Ir (space group Fm-3m), randomly placed Ru atoms on Ir sites, 5.8 per 100 lattice sites, atoms at rest, averaged over directions
functional: r2SCAN + Kubo-Greenwood on PBEsol geometries
remark: the extrapolation to zero broadening is over 20% unsure; spin-orbit coupling, which is left out, would probably raise it
residual electrical resistivity: 0.94 micro-ohm cm
residual electrical resistivity normalized by defect concentration: 0.16 μΩ cm per % of sites